DFT results

## Ga2LuLaO6 (R32, #155)
r²SCAN results
calculated electronic band gap: 4.5 eV

## NbTiSe (P4/nmm, #129)
r2SCAN+D3(BJ) results
calculated electronic band gap: 0.0 eV

## NiPd2Pt2Fe4 (C2/m, #12), (100) surface, thickness t = 16.1 Å
GGA-PBEsol results
calculated electronic band gap: 0.0 eV

## Ti2MoC3 (Pnma), (001) surface, 13.7 Å film
HSEsol results
calculated electronic band gap: 0.0 eV

## Pd3Se4 (C2/m, #12), (110) surface, thickness t = 10.9 Å
HSE results
calculated electronic band gap: 0.0 eV

## Al2Pt8Rh (C2/m, #12), (100) surface, thickness t = 13.3 Å
HSE results
calculated electronic band gap: 0.0 eV

## HfIn2SiO7 (Cm, #8), (010) surface, thickness t = 4.4 Å
r²SCAN results
calculated electronic band gap: 2.6 eV

## Au2RhSc3 (P4/mmm, #123)
HSE12s+SOC results
calculated electronic band gap: 0.0 eV